Simulation summary

We ran PBEsol on WCo (Pmma) (+1.5% biaxial strain in the (001) plane, other dimensions held) (remark: without LO-TO splitting) and found that its highest optical phonon frequency at Γ is 256 1/cm.
We ran PBEsol on Fe4Pd5 (I4/mmm) and found that its lowest zone-center optical phonon frequency (negative if imaginary) is 66.04 1/cm.
When Ba2PI (R-3m) is calculated with PBEsol, the effective mass of electrons is 0.43 m0.
When YTlPbI6 (P312) is calculated with GW (G0W0 from HSE06), the theoretical VBM–CBM gap is 4.7 eV.
When Be4S3O (P-43m) is calculated with AM05, the highest zone-center phonon frequency of the computed cell is 699.9 1/cm and the mixing energy relative to BeS and BeO in the F-43m structure is 174.2 meV per atom.
When BeZnSi2As4 (I-4) is calculated with r2SCAN+SOC, the hole eff. mass (directional harmonic avg.) is 0.215 m0.
When CdZn2STe2 (I-4m2) (uniaxial [001] strain of -1.5%) is calculated with MACE-MPA-0 (machine-learned potential) (remark: without LO-TO splitting), the highest optical phonon frequency at Γ is 233 1/cm.
When Ca4PCl5 (C2/m) (-1% uniaxial strain along [100]) is calculated with r2SCAN (remark: without LO-TO splitting), the highest optical phonon frequency at Γ is 304 1/cm.
When ordered Ga0.5Al0.5P0.75Sb0.25 (C2) is calculated with PBEsol (remark: without LO-TO splitting), the highest optical phonon frequency at Γ is 430 1/cm.
We ran MS-PBEl on ordered BeCdS0.5Te1.5 (Pmm2) and found that its formation enthalpy is -0.4 eV atom⁻¹.
When CaZrIr2 (P4/mmm) (-4.5% biaxial strain in the (001) plane, other dimensions held) is calculated with r2SCAN, the lowest zone-center optical phonon frequency (negative if imaginary) is 96.98 1/cm.
When Rb2TlInO4 (P2/m) (biaxial ε∥ = +2%, (010) plane) is calculated with r2SCAN0, the theoretical VBM–CBM gap is 3.4 eV.
When La2NiCuGe2 (P-6m2) is calculated with PBEsol, the lowest zone-center optical phonon frequency (negative if imaginary) is 78.34 1/cm, the basal-plane resistivity due to electron-phonon scattering at 300 K is 28.30 μΩ cm, the phonon-limited resistivity along the c axis at 300 K is 293.0 μΩ cm, the electron-phonon coupling constant λ is 0.291 and the electron MFP at 300 K is 6.799 nm.
When TiSi4C5 (I-4) is calculated with HSE06, the lowest zone-center optical phonon frequency (negative if imaginary) is 300.1 1/cm.
We ran HISS on MgZnHg4Se4Te2 (Cm) (P = 2 GPa) and found that its theoretical direct gap Eg,dir is 1.131 eV.
When RuRhGa2 (P4/mmm) is calculated with r2SCAN (remark: without LO-TO splitting), the highest optical phonon frequency at Γ is 262 1/cm.
We ran HSE06 on ordered Na0.5Li0.5AuPbTe2 (P2) (uniaxial [100] strain of -1%) and found that its theoretical direct gap Eg,dir is 2.033 eV, its strain energy per atom is 0.290 meV per atom and its uniaxial tensile stress (negative in compression) is -0.305 GPa.
We ran HSE06+D3 on xenon(II) fluoride (XeF2) (I4/mmm) (P = 2 GPa) and found that its atomic volume is 20 A^3/atom.
When Bi2Te5 (Fdd2) is calculated with PBE0-1/3, the theoretical VBM–CBM gap is 1.5 eV.
When ZnAsS3 (C2/m) is calculated with HSE06+D3(BJ), the theoretical VBM–CBM gap is 2.7 eV.
When ordered Ge0.5Si0.5C (R3m) (uniaxial [0001] strain of +1%) is calculated with GFN1-xTB (tight binding), the theoretical direct gap Eg,dir is 1.882 eV.
When Ir2Zn3 (P-3m1) is calculated with PBEsol, the arithmetic mean of the Voigt and Reuss shear moduli is 53.22 GPa, the Hill-averaged Young's modulus is 143.8 GPa, the C11 is 243.3 GPa, the C12 is 131.6 GPa, the C13 is 88.45 GPa and the C33 is 349.7 GPa.
When Sc4GeO8 (C2/m) is calculated with r2SCAN+rVV10 (remark: doubtful), the effective mass of electrons is 0.93 m0.
We ran HISS on BaAg2SnTe4 (I222) and found that its atomic volume is 35 A^3/atom.